| Crystal | Symmetry | System | Functional | Remark | Result |
|---|---|---|---|---|---|
| NiAlGe | F-43m | +2.4% uniaxial strain along [110] | DFT-PBEsol | without LO-TO splitting | highest zone-center phonon frequency 295 cm⁻¹ |
| MgPbS2 | C2/m | - | DFT-PBEsol | without LO-TO splitting | highest zone-center phonon frequency 267 cm⁻¹ |
| hexagonal intermetallic HfCuSn | P63mc | under uniaxial strain of +1% in the [1-100] direction | MACE-MPA-0 (machine-learned potential) | without LO-TO splitting | highest zone-center phonon frequency 205 cm⁻¹ |
| monoclinic potassium chromium molybdenum oxide K3CrMo2O6 | C2/m | - | DFT-r2SCAN | not the ground state; doubtful: the cell isn't fully relaxed | formation energy -1.83 eV per atom |
| monoclinic lanthanum scandium oxide LaScO3 | P21/m | - | r2SCAN+rVV10 | - | formation energy -3.78 eV per atom |
| tetragonal lead gallium niobium oxide Pb2GaNbO6 | P4/mmm | - | DFT-PBEsol | without LO-TO splitting | highest zone-center phonon frequency 715 cm⁻¹ |
| GaSiIO6 | P312 | - | DFT-HSE06 | - | calculated smallest direct gap 2.570 eV |
| tetragonal sodium uranium oxide Na3UO4 | I4/mmm | - | r2SCAN+SOC | - | largest spin moment on one atom 1.051 μB; largest orbital moment on one atom, in size 0.478 μB |